{"compound": "ordered Bi2Se1.5Te1.5", "system": "sheet, on the lattice of Bi4S3Te3", "method": "DFT-PBE", "mean NN distance [Å]": 2.970, "thickness excluding van der Waals radii [Å]": 7.546, "average distance from the Se site to its first coordination shell [Å]": 3.008}
{"compound": "Fe4Pt3Pd", "space_group": "Cmmm", "system": "+1% biaxial strain in the (010) plane, other dimensions held", "method": "DFT-PBE", "mean NN distance [Å]": 2.709, "shortest Pd–neighbor distance in the first coordination shell [Å]": 2.716, "maximum first-shell Pd–neighbour separation r_max [Å]": 2.750}
{"compound": "AlB5N6", "space_group": "P-62m", "system": "+4.5% biaxial strain in the (0001) plane, other dimensions held", "method": "PBE+D3(BJ)", "mean NN distance [Å]": 1.552, "shortest B–neighbor distance in the first coordination shell [Å]": 1.475, "maximum first-shell B–neighbour separation r_max [Å]": 1.592}
{"compound": "AuLa2Pt", "space_group": "Amm2", "system": "+2.4% shear strain between [010] and [100]", "method": "DFT-PBEsol", "mean NN distance [Å]": 3.036, "shortest Pt–neighbor distance in the first coordination shell [Å]": 3.033, "maximum first-shell Pt–neighbour separation r_max [Å]": 3.235}